Formula, Symmetry, System, Theory, Remark, Result
clean Al(111), -, "ordered monolayer of the phosphonic acid C7H9O3P (R-PO(OH)2 → RPO3H* + ½ H2, R = benzyl), 2-molecule cell, 4.84 molecules/nm²", optB88-vdW on rev-vdW-DF2 geometries, this kind of calculation missed its lab check; such changes were mostly too negative; noisy by about 0.05 eV; a thicker slab binds a little more weakly, Φ_coated − Φ_uncoated -1.65 eV
the gas-phase protolysis Sc(NH2)Br2 + NH3 → Sc(NH2)2Br + HBr, -, -, collision-limit rate theory on r2SCAN-D4//ωB97X-D3(BJ), "the same calculation in ωB97M-V missed its lab check on rates; no saddle was found, and the real rate may be far lower; the pair may be trapped as a complex", log10 of an upper bound on the high-pressure-limit rate coefficient in cm³ molecule⁻¹ s⁻¹ at 100 °C -24.8; log10 of an upper bound on the high-pressure-limit rate coefficient in cm³ molecule⁻¹ s⁻¹ at 200 °C -21.4; log10 of an upper bound on the high-pressure-limit rate coefficient in cm³ molecule⁻¹ s⁻¹ at 300 °C -19.2; log10 of an upper bound on the high-pressure-limit rate coefficient in cm³ molecule⁻¹ s⁻¹ at 400 °C -17.6
amorphous SiO2 surface at a coverage of 4.1 Si-CH3 groups per nm², -, "surface O atom (bonded to 2 Si, and to Hf of the adsorbate; 1.5 Å below the adsorbate-free surface's top heavy atom) beside intact adsorbed Hf(OEt)4, adsorbate coverage of 0.34 per nm²", r2SCAN ΔSCF on r2SCAN+rVV10 geometries, "its lab check passed, but had no case like this; one small patch, and a learned potential made the glass", "O 1s core-level binding energy (CLBE, from the surface's pre-adsorption vacuum level, aligned to one measured peak) 537.34 eV; binding energy offset of the oxygen 1s photoemission peak from the substrate's own peak 0.01 eV; initial-state term of ΔE_B(O 1s) relative to the substrate line 0.06 eV; core-hole screening contribution to the O 1s BE shift relative to the substrate signal -0.05 eV"
zinc-blende AlAs, F-43m, "Ta on Al's site, charge +2, no free-carrier scattering, 1e20 defects/cm³", r2SCAN + T-matrix and Boltzmann transport, this method missed its lab check on dopants that give free carriers; the defect's scattering is probably a little low, average phonon-defect scattering rate at 0.5 THz due to force-constant changes only 0.029 ns⁻¹; average phonon-defect scattering rate at 1 THz due to force-constant changes only 0.51 ns⁻¹; average phonon-defect scattering rate at 1.5 THz due to force-constant changes only 3.1 ns⁻¹; average phonon-defect scattering rate at 2 THz due to force-constant changes only 13 ns⁻¹; average phonon-defect scattering rate at 3 THz due to force-constant changes only 47 ns⁻¹; average phonon-defect scattering rate at 4 THz due to force-constant changes only 59 ns⁻¹
zinc-blende ZnTe, -, Er_Zn defect, r2SCAN+rVV10 with HSE06 band edges, this method missed its lab check, lowest stable charge state -1 e
"aqueous conversion of [RuO2(C2O4)(H2O)] (trigonal bipyramidal, triplet, ligand bound by 2 carboxyl O) to [RuO(C2O4)(OH)2(H2O)] (octahedral, singlet, ligand bound by 2 carboxyl O)", -, "balanced by liquid water; ligand, in any protonation state: oxalate", r2SCAN-D4/SMD//B3LYP-D4 with no outer waters, not checked against measurements, standard-state Gibbs free energy change (25 °C) -5.7 kJ mol⁻¹
ordered Mg0.5Zn0.5O, "Pmc21, No. 26", "Ru_Mg defect, ordered alloy, at the chemical-potential limit that minimizes the defect formation energy, μ_Ru = 0 eV and μ_Mg = -4.15 eV referenced to the elements", r2SCAN with HSE06 band edges, the host itself is unstable; the chemical potentials are unsure; not checked against measurements, "defect formation energy ΔH_D,q (q = +2, E_F = E_V) -1.92 eV; defect formation energy ΔH_D,q (q = +1, E_F = E_V) -0.21 eV; defect formation energy ΔH_D,q (q = 0, E_F = E_V) 2.73 eV; defect formation energy ΔH_D,q (q = -1, E_F = E_V) 6.94 eV; formation energy with the Fermi level at midgap 1.72 eV"
RuAl, Pm-3m, "randomly placed Si atoms on Al sites, 6.1 per 100 lattice sites, or 12% of the Al sites", PBEsol, -, ρ_calc 8.14 g/cm³; volume change relative to the perfect crystal with the same number of lattice sites (uncertainty at least 0.5 percentage points) -0.9 %
Zn_Ga at the 180° (21-30) domain wall in wurtzite GaN, -, "IDB*-type boundary kinked every 2½ cells, advancing by displacement of its kinks, defect in the -1 charge state, 87 Å² of wall per defect", HSE06 on r2SCAN+rVV10 geometries, not checked against measurements, pristine-wall migration barrier for the same area of wall 1.137 eV
LaCl3(10-10), -, "ligand transfer Cl* + Hhfac → hfac* + HCl, which hands hfac to a top La atom (originally bonded to 8 Cl), 1.96 nm² cell", r2SCAN+rVV10, -, "oxygen-lanthanum distance in the transition-state geometry, for the bond that forms 2.36 Å; hydrogen-chlorine distance in the transition-state geometry, for the bond that forms 1.30 Å; hydrogen-oxygen distance in the transition-state geometry, for the bond that breaks 1.77 Å; chlorine-lanthanum distance in the transition-state geometry, for the bond that breaks 3.81 Å; lower bound on the imaginary frequency of the first-order saddle point 24 cm-1"
reaction HCOOH* → HCO* + OH* on Ru(0001) precovered with 1.3 dmpd per nm², -, "1.59 nm² cell, dmpd: 2,4-dimethylpentadienyl", harmonic transition-state theory on RPBE//rev-vdW-DF2, any barrier to entering the layer is left out, "log10 of the probability of reaction per impinging gas molecule at 300 °C, provided the layer does not block it -8.9"
perfect crystal of bcc W, -, "0 K tensile loading normal to (112), laterally clamped and unsheared, slip excluded by the minimal cell, tension-positive convention", RPBE, -, stress along the loading direction at 33.75% strain 46.6 GPa; stress along the loading direction at 34.5% strain 46.6 GPa; stress along the loading direction at 36% strain 46.5 GPa; stress along the loading direction at 39% strain 46.1 GPa; stress along the loading direction at 42% strain 45.5 GPa
"TiN(111), with a full layer of NH in the places of the next N", -, "Al atom (bonded to 3 C, and to N of the surface) of intact adsorbed AlEt3, coverage 1.08 per nm²", PBEsol ΔSCF on r2SCAN+rVV10 geometries, "its lab check passed, but had no case like this; an idealized termination; its calibration, in a metal, may not carry over; the hole is probably overscreened in this small cell", "binding energy of the Al 2p3/2 photoemission line (zero at the Fermi level, calibrated using one measured line) 72.40 eV"
a-In-Zn-O (cation ratio In:Zn = 1:5), -, "O atom (bonded to 4 Zn; 3.67 Å from the defect) at interstitial H (charge -1; as a hydroxyl; nearest metals Zn at 2.4 Å, Zn at 2.6 Å, Zn at 2.7 Å, Zn at 2.9 Å and Zn at 3.0 Å)", r²SCAN, "not checked against measurements; a learned potential made the glass; it may ionize in a larger cell; metals trap two of the electrons, and in HSE06 such forms are almost never as stable as charge +1; without the cell's charged background, about 0.2 eV higher per unit of positive charge; with the core hole its sign may differ", "O 1s XPS binding energy shift (initial-state approximation) referenced to the mean of all O sites in the defect-free film 0.00 eV; initial-state contribution to the O 1s binding energy shift, referenced to the same atom with no defect present 0.04 eV"
grain boundary diffusion of S along the Σ5 (310)[001] symmetric tilt grain boundary in fcc Rh, -, -, r²SCAN, this method missed its lab check, energy of S in the substitutional position above its ground-state configuration there 0.41 eV; excess energy of the S_Rh–V_Rh defect complex over the most favorable S state there 0.95 eV; ΔE of the S interstitial or interstitialcy vs. the most stable S configuration there 0.00 eV
Sr5Ti4O13 in the Ruddlesden-Popper structure with 2 substitutional Zr on the Ti sublattice per 2-formula-unit cell, -, "lowest arrangement found, stress-free, space group Cc", r2SCAN+rVV10, not checked against measurements, average Sr bond length 2.704 Å; shortest bond distance involving strontium 2.463 Å; effective coordination number (ECoN) of Sr 9.8; largest deviation of Sr from its ideal lattice site 0.19 Å; average Ti bond length 1.959 Å; shortest bond distance involving titanium 1.906 Å
saddle point for the gas-phase IrCl(CO)3 + SiH(CH3)3 → IrH(CO)3 + SiCl(CH3)3 ligand-exchange reaction, -, step 1 of the 2-step singlet mechanism, ωB97X-D3(BJ), -, modulus of the imaginary frequency ω‡ 128 cm-1; length of the extra iridium-silicon bond connecting the two reaction partners 2.78 Å; MBO of the extra Ir–Si bond between the two reactants 0.22; net charge of the first reactant fragment from Hirshfeld population analysis -0.06 e
initially clean Ta(110) after adsorption of 9.8 Cl atoms per nm², -, A = 0.92 nm² per surface cell, RPBE//r2SCAN+rVV10, r2SCAN+rVV10 missed its lab check on level shifts, E_vac − E_F 3.80 eV; change in surface work function compared with the surface before modification -0.83 eV
interstitial O at the coincidence interface of IrAl(110) with O-terminated α-quartz SiO2(0001), -, "areal solute density 1/1.27 nm⁻², commensurate 10:6 surface cells, θ = 0°, ε(SiO2) = 1.4%, -0.6%", r²SCAN, "not checked against measurements; an idealized interface, with no sites tried inside the SiO2; the partner has distorted; may depend strongly on the coverage; the host has moments that may be an artifact", "ΔE_seg for the preferred segregation site, vs an interstitial site in bulk IrAl (<0 = bound) -4.02 eV"
reaction H2* → 2 H* on Ru/Si-terminated CsCl-type RuSi(110) precovered with 14.4 H per nm², -, lateral cell area: 0.97 nm², RPBE//rev-vdW-DF2, getting through the layer probably has a higher barrier, reaction barrier measured from the adsorbed reactant 0.19 eV; transition-state energy relative to the separately adsorbed products 0.10 eV; apparent activation energy relative to the gas-phase reactant 0.20 eV
"V_O with NH added, near the amorphous HfO2/amorphous In2O3 interface", -, at a depth of 1.0 Å in amorphous HfO2 from interface 1, HSE06, one site in one model; a metastable level; the passivant doesn't stay bonded at the defect; the defect moves or rebonds away from this site; a nearby site is lower; a lower state of another sort isn't counted; includes a wider rearrangement of the stack; its depth differs with its charge; this method missed its lab check, (+5/+4) charge transition level above the VBM of amorphous In2O3 1.94 eV; (+4/+3) charge transition level above the VBM of amorphous In2O3 1.86 eV
a-Ga-Zn-O (cation ratio Ga:Zn = 1:1), -, "Ga atom (with a share of the trapped electrons; neighbours O at 1.86, 1.93 and 2.02 Å; nearest metal Zn at 2.50 Å; 3.48 Å from the defect) at interstitial H (charge -1; as a hydroxyl; nearest metals Zn at 2.4 Å, Zn at 2.4 Å, Zn at 2.6 Å, Zn at 2.7 Å and Zn at 3.2 Å)", HSE06 ΔSCF on r2SCAN geometries, "not checked against measurements; a learned potential made the glass; metals trap two of the electrons; includes a lasting rearrangement of the glass; without the cell's charged background, about 0.2 eV higher per unit of positive charge", XPS chemical shift ΔE_b of the Ga 2p level relative to its mean in the defect-free film -0.94 eV
ZrSiO4, I41/amd, "vacancy of O next to a vacancy of Si, charge -1, spin 1/2, about C1 symmetry, nucleus: Zr with 8 O at 2.00 to 2.40 Å, 2.15 Å from the atom with the most spin", HSE06, this charge is never the stable one; the isotropic part is numerically unsure by about 3 MHz; the isotropic part lacks core polarization, smallest-magnitude principal value of the ⁹¹Zr hyperfine tensor -1.00 MHz; zirconium-91 principal hyperfine coupling (intermediate in magnitude) -1.67 MHz; A(⁹¹Zr) principal value (largest in magnitude) -7.31 MHz
amorphous SiC:H dielectric whose H atomic fraction is 42% (represented by Si40C44H60), -, "reaction Si-Si + CH3OH → Si-OCH3 + H-Si of one molecule with one Si-Si bond, site-averaged over 3 representative bonds", r2SCAN+rVV10, this method missed its lab check on reaction energies; the glass is a bond-switching model; many such bonds gave no path, "energy of reaction from the separated gas molecule and glass, negative when energetically favored 0.63 eV"